DFT results

compound; space group; functional; calculated bandgap energy [eV]
monoclinic rubidium indium diselenide; No. 12; HSE06; 1.9